compound; symmetry; method; result
Ti2(OH)2C; R-3m; r²SCAN+D4; "shear modulus μ 71 GPa; Young modulus 174 GPa"
Re8Al9Ge7; P4mm; r2SCAN; incompressibility 206 GPa